First-principles data

r²SCAN predicts that the Sb_Si defect in orthorhombic GeSiO4 in Cmmm, No. 65 (under +1% of biaxial strain in the (001) plane ({001} on the underlying tetragonal axes), 1 in 4) has a theoretical widest gap near the Fermi level of 2.360 eV and a theoretical gap between filled and empty levels of 0.000 eV.
GGA-PBE gives monoclinic Ga5AlP3N3 in Cm, No. 8 an energy of formation of -0.40 eV/atom.
PET-OMat-S (machine-learned potential) predicts that tetragonal IrCoCdSi in P4mm, No. 99 (remark: without LO-TO splitting) has a top optical phonon of 368 cm-1.
GGA-PBEsol gives a neutral S-on-Hf antisite in a sheet of HfS2 (36-atom cell) a height between the outermost atoms of 3.400 Å, a mean outward shift of the defect site's first shell of neighbours of -0.050 Å and a largest shift of a host atom of 0.863 Å.
GGA-PBEsol predicts that a (100) slab of orthorhombic InGaS2 in Pmn21, No. 31 (3.8 Å film) has a surface energy of 0.27 J/m2.
HSE06@PBE predicts that a free-standing 2D crystal of monoclinic In2GaSe2S in Cm, No. 8 (2 layers) has an electron affinity of 4.38 eV.
MACE-MPA-0 (machine-learned potential) predicts that a neutral Te-on-S antisite (site 1 of 2) in SnSTe in P3m1 (24-atom cell, from the pure elements) (remark: doubtful: it includes the strain energy of another functional's geometry) has a defect formation energy of 0.49 eV.
GGA-PBE gives the V_Al[0] defect in fluorite-type Al2Cu (48-atom cell) (remark: doubtful) a density of states within about 0.4 eV of the Fermi level of 0.344 states/eV per atom.